{"formula": "Y2Mo3O12", "sg": "Pba2", "case": "Sr on Y's site", "xc": "r2SCAN, against HSE06's band edges", "acceptor ionization energy [eV]": 1.24, "depth of the defect's deepest level from the nearer band edge [eV]": 1.24}
{"formula": "α-Mg₂GeO₄", "case": "In_Ge", "xc": "r2SCAN, against HSE06's band edges", "acceptor ionization energy [eV]": 2.10, "depth of the defect's deepest level from the nearer band edge [eV]": 2.10}
{"formula": "In₂AlN₃", "sg": "Cmc2₁", "case": "Mg_In", "xc": "r2SCAN, against HSE06's band edges", "acceptor ionization energy [eV]": 0.36, "depth of the defect's deepest level from the nearer band edge [eV]": 0.36}
{"formula": "cinnabar-type HgSe", "sg": "P3₂21", "case": "Ag_Hg", "xc": "r2SCAN+rVV10, against HSE06's band edges", "acceptor ionization energy [eV]": 0.19, "depth of the defect's deepest level from the nearer band edge [eV]": 0.19}